{"formula": "H/Si(001)-(2×1), H-covered everywhere but the reaction site", "case": "reaction SiH4(g) → SiH3* + H* (dissociative adsorption) at the two atoms of one dimer (bare Si and bare Si), periodic surface cell, 2.36 nm²", "xc": "rev-vdW-DF2//r2SCAN+rVV10", "remark": "r2SCAN+rVV10 missed its lab check on barriers", "energy barrier measured from the adsorbed state [eV]": 0.28, "TS energy vs. separated reactants [eV]": 0.00, "reverse barrier height Eb,rev [eV]": 2.15, "Ea,overall (largest energy increase from any state to a later one) [eV]": 0.28}
{"formula": "Cu2O(100) with 5.6 bridging OH per nm² (a model of copper's native oxide)", "case": "reaction O-H* + Mo(NMe2)4 → O-Mo(NMe2)3* + HNMe2 (Mo(NMe2)4 = tetrakis(dimethylamido)molybdenum), 1.43 nm² cell", "xc": "rev-vdW-DF2//r2SCAN+rVV10", "remark": "r2SCAN+rVV10 missed its lab check on barriers", "reaction barrier from the adsorbed state [eV]": 0.38, "apparent activation energy relative to the separated reactants [eV]": -0.50}
{"formula": "hydroxylated bixbyite In2O3(111), OH_br density = 3.4 nm⁻² (br = bridging)", "case": "reaction O-H* + InCp → O-In* + CpH (first ligand exchange), periodic surface cell, 1.78 nm²", "xc": "HSE06-D3(BJ)//r2SCAN+rVV10", "remark": "r2SCAN+rVV10 missed its lab check on barriers; a higher saddle may lie on the way; a lower path may exist; its electronic state is in doubt", "energy barrier measured from the adsorbed state [eV]": 1.22}
{"formula": "pristine amorphous HfO2", "case": "reaction Hf(NEtMe)4 → Hf(NEtMe)3* + NEtMe* (Hf(NEtMe)4 = tetrakis(ethylmethylamido)hafnium), simulation cell cross-section 1.19 nm²", "xc": "optB88-vdW//r2SCAN+rVV10", "remark": "r2SCAN+rVV10 missed its lab check on barriers; crowded by its periodic images; one patch of a glass that a learned potential made; the adsorbed molecule has a nearly broken bond", "reaction barrier from the adsorbed state [eV]": 0.35}
{"formula": "amorphous SiO2 bearing 4.1 fluorine atoms per square nanometer", "case": "reaction F* + RuO4 → RuO4F* (bound by one of its O in the place of that F), simulation cell cross-section 1.45 nm²", "xc": "rev-vdW-DF2//r2SCAN+rVV10", "remark": "r2SCAN+rVV10 missed its lab check on barriers; one patch of a glass that a learned potential made; the saddle may be that of another motion; the slab has a lower form", "reaction barrier from the adsorbed state [eV]": 1.54, "apparent activation energy relative to the separated reactants [eV]": 1.14}
{"formula": "otherwise H-covered Ge(110)", "case": "reaction AsH2C(CH3)3(g) → AsHC(CH3)3* + H* (dissociative adsorption) at two bonded surface atoms (bare Ge and bare Ge), 1.36 nm² cell", "xc": "HSE06-D3(BJ)//r2SCAN+rVV10", "remark": "r2SCAN+rVV10 missed its lab check on barriers", "energy barrier measured from the adsorbed state [eV]": 0.84, "TS energy vs. separated reactants [eV]": -0.47, "reverse barrier height Eb,rev [eV]": 1.32}
{"formula": "H/Si(001)-(2×1), H-covered everywhere but the reaction site", "case": "reaction F* + H* → HF(g) (recombinative desorption) at neighbouring atoms of two dimers in one row (Ge-F and Ge-H), periodic surface cell, 2.36 nm²", "xc": "rev-vdW-DF2//r2SCAN+rVV10", "remark": "r2SCAN+rVV10 missed its lab check on barriers; a state with two lone dangling bonds may have a lower, spin-polarized form", "activation energy [eV]": 1.63, "activation energy of the reverse reaction starting from the adsorbed products [eV]": 0.18, "energetic span of the reaction path, desorption included (largest rise from any state to a later one) [eV]": 1.89}
{"formula": "clean TiN(100) surface", "case": "reaction AlMe2(OiPr) → C5H12AlO* + H* (by C-H scission, with the H going to the surface's N; AlMe2(OiPr) = isopropoxodimethylaluminium), simulation cell cross-section 1.16 nm²", "xc": "r2SCAN+rVV10", "remark": "this method missed its lab check on barriers", "reaction barrier from the adsorbed state [eV]": 1.40, "apparent activation energy relative to the separated reactants [eV]": -1.50}
{"formula": "clean silicon (001) surface with a 2×1 reconstruction", "case": "reaction PH3(g) → PH2* + H* (dissociative adsorption; PH2 goes to the Si atom and H to the Sn atom) at the two atoms of one dimer (bare Si and bare Sn), periodic surface cell, 2.36 nm²", "xc": "rev-vdW-DF2//r2SCAN+rVV10", "remark": "r2SCAN+rVV10 missed its lab check on barriers", "energy barrier measured from the adsorbed state [eV]": 1.12, "TS energy vs. separated reactants [eV]": -0.12, "reverse barrier height Eb,rev [eV]": 1.17}
{"formula": "Al0.25Ga0.75N(0001) with co-adsorbed H on surrounding sites", "case": "reaction CH3* + H* → CH4(g) (recombinative desorption) at two neighbouring top atoms (Ga-CH3 and Ga-H), H adatoms at 0.75 per surface atom, 1.04 nm² cell", "xc": "ωB97M-V//r2SCAN+rVV10", "remark": "r2SCAN+rVV10 missed its lab check on barriers; one random arrangement of the alloy", "activation energy [eV]": 2.83, "activation energy of the reverse reaction starting from the adsorbed products [eV]": 0.75}
{"formula": "amorphous Al2O3 with 7.2 OH per nm²", "case": "reaction O-H* + Ru(C6H6)(chd) → O-Ru(C6H6)(chd·H)* (Ru(C6H6)(chd) = (benzene)(1,3-cyclohexadiene)ruthenium), 1.11 nm² cell", "xc": "rev-vdW-DF2//r2SCAN+rVV10", "remark": "r2SCAN+rVV10 missed its lab check on barriers; a lower path may exist; includes a surface proton's move; one patch of a glass that a learned potential made; other bonds change too; the slab has a lower form", "reaction barrier from the adsorbed state [eV]": 0.90}
{"formula": "bare C54-TiSi2(001)", "case": "reaction HfCl4 → HfCl3* + Cl*, 1.57 nm² cell", "xc": "rev-vdW-DF2//r2SCAN+rVV10", "remark": "r2SCAN+rVV10 missed its lab check on barriers; an unconfirmed saddle; other bonds change too; the saddle may be that of another motion; the slab has a lower form", "reaction barrier from the adsorbed state [eV]": 0.07, "apparent activation energy relative to the separated reactants [eV]": -3.22}
{"formula": "clean Mo(110) surface", "case": "reaction Si(OH)(OtBu)3 → Si(OH)(OtBu)2* + OtBu* (Si(OH)(OtBu)3 = tris(tert-butoxy)(hydroxy)silane), simulation cell cross-section 1.12 nm²", "xc": "rev-vdW-DF2//r2SCAN+rVV10", "remark": "r2SCAN+rVV10 missed its lab check on barriers; crowded by its periodic images; the adsorbed molecule has a nearly broken bond", "reaction barrier from the adsorbed state [eV]": 0.19}
{"formula": "otherwise H-covered 4H-SiC(0001) with bilayer steps", "case": "reaction SiH2Cl2(g) → SiHCl2* + H* (dissociative adsorption; SiHCl2 goes to the C atom and H to the Si atom) at an atom of a step's edge and a top atom bonded to it (bare C and bare Si), 2.62 nm² cell", "xc": "RPBE//r2SCAN+rVV10", "remark": "r2SCAN+rVV10 missed its lab check on barriers", "energy barrier measured from the adsorbed state [eV]": 0.24, "TS energy vs. separated reactants [eV]": 0.37, "reverse barrier height Eb,rev [eV]": 1.84, "Ea,overall (largest energy increase from any state to a later one) [eV]": 0.37}
{"formula": "amorphous Ta2O5 with 4.7 OH/nm²", "case": "reaction MoOF4 → MoOF3* + F*, simulation cell cross-section 1.27 nm²", "xc": "ωB97M-V//r2SCAN+rVV10", "remark": "r2SCAN+rVV10 missed its lab check on barriers; includes a surface proton's move; one patch of a glass that a learned potential made; the slab has a lower form", "reaction barrier from the adsorbed state [eV]": 0.42}
{"formula": "amorphous InGaZnO4 with 6.9 OH/nm²", "case": "reaction O-H* + O-SiH2(NEt2)* → (O)2SiH2* + HNEt2 (later ligand exchange; following O-H* + SiH2(NEt2)2 → O-SiH2(NEt2)* + HNEt2; the grafted Si is bonded to one O of the surface), periodic surface cell, 1.16 nm²", "xc": "rev-vdW-DF2//r2SCAN+rVV10", "remark": "r2SCAN+rVV10 missed its lab check on barriers; may be largely strain; one patch of a glass that a learned potential made", "activation energy [eV]": 0.74, "activation energy of the reverse reaction starting from the adsorbed products [eV]": 0.07, "energetic span of the reaction path, desorption included (largest rise from any state to a later one) [eV]": 1.49}
{"formula": "GaN(0001) with co-adsorbed H on surrounding sites", "case": "reaction CH3* + H* → CH4(g) (recombinative desorption) at two neighbouring top atoms (B-CH3 and Ga-H), H adatoms at 0.75 per surface atom, 1.05 nm² cell", "xc": "ωB97M-V//r2SCAN+rVV10", "remark": "r2SCAN+rVV10 missed its lab check on barriers", "reaction barrier starting from an intermediate, E_act [eV]": 2.72, "Ea,rev (from an intermediate) [eV]": 2.69}
{"formula": "amorphous Si2N2O surface terminated with 1.7 NH2, 3.4 OH and 3.4 NH groups per nm²", "case": "reaction N-H* + MoF6 → N-MoF5* + HF, simulation cell cross-section 1.18 nm²", "xc": "optB88-vdW//r2SCAN+rVV10", "remark": "r2SCAN+rVV10 missed its lab check on barriers; includes a surface proton's move; its edge-sharing tetrahedra may be unusually reactive; one patch of a glass that a learned potential made; the slab has a lower form", "reaction barrier from the adsorbed state [eV]": 1.15}
{"formula": "a-Si3N4 slab terminated by NH2 (4.3 nm⁻²) and NH (4.3 nm⁻²)", "case": "reaction MoCl5 → MoCl5* (in which the surface's Si-N bond parts), simulation cell cross-section 1.16 nm²", "xc": "rev-vdW-DF2//r2SCAN+rVV10", "remark": "r2SCAN+rVV10 missed its lab check on barriers; includes a surface proton's move; its edge-sharing tetrahedra may be unusually reactive; one patch of a glass that a learned potential made; the slab has a lower form", "reaction barrier from the adsorbed state [eV]": 1.37}
{"formula": "bare MgO(100)", "case": "etch step *MgF + HF(g) → *MgF-F + H (on 1 O) (HF splitting its H-F bond; once the site has reacted with 1 HF), 1.41 nm² cell", "xc": "rev-vdW-DF2//r2SCAN+rVV10", "remark": "not checked against measurements; a lower path may exist; the saddle may be that of another motion", "activation energy Ea with respect to the adsorbed reactant state [eV]": 0.53, "ETS (relative to separated reactants) [eV]": -0.64}
{"formula": "GaAs(110) surface terminated by one OH per top-layer Ga and one H per top-layer As", "case": "reaction O-H* + MoO2Cl2 → O-MoO2Cl* + HCl (first ligand exchange), periodic surface cell, 1.35 nm²", "xc": "r2SCAN+rVV10", "remark": "this method missed its lab check on barriers", "energy barrier measured from the adsorbed state [eV]": 0.67, "TS energy vs. separated reactants [eV]": -0.62, "activation energy of the reverse reaction starting from the adsorbed products [eV]": 0.07, "energetic span of the reaction path, desorption included (largest rise from any state to a later one) [eV]": 0.85}